LaYMn2Co2P4 (#21) by MACE-MPA-0 (machine-learned potential) (remark: without LO-TO splitting) → highest optical phonon frequency at Γ 335 1/cm